crystal  symmetry  case  theory  remark  result
zinc ruthenium oxide (ZnRuO₄)  No. 65  -  r2SCAN meta-GGA  -  incompressibility 180 GPa
Ti4Ni2As3  Amm2  j: 0.0, double counting: fixed, bands: pbesol, kelvin: 600  PBEsol+DMFT at 600 K with J = 0 eV and a fixed double counting  -  magnetic-ion contribution to the states at the poorer edge of the DMFT gap (0 if there is no gap or a wide band sets it) 0.00 %
GeIrO₄  No. 65  -  r2SCAN meta-GGA  the magnetic order is undecided  max. atomic moment 0.36 Bohr magnetons; μ_0M_s 0.00 T; magnitude of the spin polarization at the Fermi level 0.00 %; ferromagnetic stabilization energy relative to the lowest competing magnetic order -4 meV per magnetic atom
Ba₂TeCl₂  No. 164  -  HSE06 hybrid DFT  -  computed smallest direct band-gap energy Eg,dir 4.02 eV